DFT (PBE) run on trigonal AgIn2 (P-3m1, trigonal), (10-11) facet, 8.1 Å thin film finished: density of states within about 0.2 eV of the Fermi energy = 0.337 states/eV per atom
DFT (PBEsol) run on cubic IrCoAl2 (Fm-3m, cubic), (1 1 0) facet, 4.1 Å thin film finished: density of states within about 0.2 eV of the Fermi energy = 1.191 states/eV per atom
DFT (PBE) run on TiTaRu2 (Pmma), (100) surface, 4.4 Å film (remark: doubtful) finished: density of states within about 0.2 eV of the Fermi energy = 0.822 states/eV per atom
DFT (PBEsol) run on TiGeSi, slab cut parallel to the (001) plane, ca. 9 Å thick, in the ordered crystal's own setting, outermost Ge sites occupied by Pd finished: density of states within about 0.2 eV of the Fermi energy = 0.656 states/eV per atom
WC run on cubic LiMg2Pt (Fm-3m, cubic) finished: density of states within about 0.2 eV of the Fermi energy = 0.366 states/eV per atom, average electron speed at the Fermi level = 8.123 10⁵ m/s
DFT (PBE) run on ZrMoN2 (P-6m2) finished: density of states within about 0.2 eV of the Fermi energy = 0.523 states/eV per atom
revPBE run on D022 CrNi3 (remark: not the ground state) finished: density of states within about 0.2 eV of the Fermi energy = 0.940 states/eV per atom, average electron speed at the Fermi level = 2.505 10⁵ m/s, near-E_F spin polarization = 42.75 %, maximum spin magnetic moment on a single atom = 1.520 μ_B
vdW-DF-C09 run on LaFeSi (P4/nmm), (100) surface, 10.1 Å film finished: density of states within about 0.2 eV of the Fermi energy = 1.262 states/eV per atom